Calculated properties

Within r²SCAN+D4, K4Na2Li2TeSe3 (space group Fmm2, No. 42) (remark: doubtful: it includes the strain energy of another functional's geometry) is found to have an enthalpy of mixing ΔH_mix from the P-4m2 end members K2NaLiTe2 and K2NaLiSe2 of 9.806 meV atom⁻¹.